Simulation summary

compound, symmetry, functional, remark, energy of mixing from Zr3SSe5 and Hf3SSe5 in the P31m structure [meV/atom]
Hf3Zr3S2Se10, "Cm, No. 8", vdW-DF-cx, doubtful: it includes the strain energy of another functional's geometry, -0.201